First-principles data

4H-SiC, molybdenum dopant on a carbon site (Mo_C), 4H structure, orientationally averaged, neutral defect, molybdenum relaxed away from the hexagonal carbon site, resembling an interstitial-vacancy complex; HSE06 (partly with r²SCAN force constants) + T-matrix and Boltzmann transport (remark: the same calculation in r2SCAN missed its lab check; from a small supercell, whose images affect the defect strongly); threshold defect concentration (lowering the lattice thermal conductivity at 300 K by 10%): 1.4e+18 cm⁻³; threshold defect concentration (lowering the lattice thermal conductivity at 300 K by 50%): 2.6e+19 cm⁻³